First-principles data

compound, space group, method, largest on-site spin moment [μB]
HfVS₄, #10, HSE06+D3(BJ), 1.064